{"formula": "HfTa2Pt2S10", "sg": "#12", "xc": "rVV10", "bulk modulus K [GPa]": 45}